Simulation summary

beta-gallium oxide, Be_{Ga}–Hf_{Ga} pair, charge +1, spin 1/2, on the Ga site with 4 O at a mean 1.84 Å and the Ga site with 6 O at a mean 2.00 Å, about C1 symmetry, nucleus: O with 1 Be at 1.61 Å and 2 Ga at 1.83 to 1.95 Å, 2.67 Å from the atom with the most spin; r2SCAN on HSE06 geometries (remark: in a test radical the isotropic part was over 25% off the all-electron value); a_iso(¹⁷O): -4.67 MHz; axial component of the ¹⁷O hyperfine tensor, (A∥ − A_iso)/2: -6.46 MHz
HfZrO4 (Pc), Al on Hf's site next to Al on Hf's site, polar orthorhombic phase, Hf and Zr in alternate (001) planes, charge -1, spin 1/2, about C1 symmetry, nucleus: O with 1 Al at 2.03 Å, 1 Hf at 2.05 Å, 1 Zr at 2.18 Å and 1 O at 2.24 Å, 2.24 Å from the atom with the most spin; hybrid DFT (HSE06) (remark: this charge is never the stable one); a_iso(¹⁷O): -63.8 MHz; axial component of the ¹⁷O hyperfine tensor, (A∥ − A_iso)/2: -38.8 MHz; ¹⁷O quadrupole coupling constant: -2.61 MHz; quadrupole asymmetry parameter: 0.46; local spin population from Voronoi analysis: 0.232 electrons; s-projected spin magnetization within the atom's PAW sphere: 0.009 electrons
monoclinic hafnium oxide (#14), Lu_{Hf}–S_{O} pair, charge 0, spin 1/2, on the O site with 3 Hf at a mean 2.08 Å, about C1 symmetry, nucleus: O with 3 Hf at 2.06 to 2.23 Å and 1 S at 2.35 Å, 2.35 Å from the atom with the most spin; hybrid DFT (HSE06) (remark: this charge is never the stable one); a_iso(¹⁷O): -55.1 MHz; axial component of the ¹⁷O hyperfine tensor, (A∥ − A_iso)/2: -46.5 MHz; ¹⁷O quadrupole coupling constant: -3.11 MHz; quadrupole asymmetry parameter: 0.30; local spin population from Voronoi analysis: 0.276 electrons; s-projected spin magnetization within the atom's PAW sphere: 0.008 electrons
θ-alumina, Ga_{Al}–V_{O} pair, charge +1, spin 1/2, on the Al site with 4 O at a mean 1.77 Å and the O site with 3 Al at a mean 1.83 Å, about Cs symmetry, nucleus: O with 2 Al at 1.75 to 1.87 Å and 1 Ga at 1.83 Å, 1.83 Å from the atom with the most spin, mean of 2 alike; r2SCAN on HSE06 geometries (remark: this charge is never the stable one; in a test radical the isotropic part was over 25% off the all-electron value); a_iso(¹⁷O): -38.0 MHz; axial component of the ¹⁷O hyperfine tensor, (A∥ − A_iso)/2: -11.7 MHz